Calculated properties

## LaRhSn2 (space group Cmcm), (100) face, 6.8 Å thin film
DFT (r2SCAN) results
surface energy per unit area: 1.13 J/m^2

## Ca4Cu (space group Pm-3m), neutral V_{Ca} defect (12-fold site), 40-atom simulation cell
hybrid DFT (HSE06) results
N(E) within ~0.4 eV of EF: 0.779 states/eV per atom

## AlB3P3As (space group Pm), neutral V_{As} defect, 32-atom simulation cell
DFT-PBEsol results
remark: doubtful: the moment doesn't fit the electron count, so bands are partly filled on this k-mesh
net spin magnetic moment per cell: 0.851 μ_B
largest atomic spin magnetic moment: 0.212 μ_B

## Sr3IrN3 (space group P6_3/m), neutral V_{Sr} defect, 28-atom simulation cell
DFT-PBEsol results
N(E) within ~0.4 eV of EF: 0.646 states/eV per atom